Simulation summary

When ordered LiMg$_{0.5}$Zn$_{0.5}$As (space group P-4m2) is calculated with PBEsol+D3, the mixing energy relative to LiZnAs and LiMgAs in the F-43m structure is 16.09 meV atom⁻¹.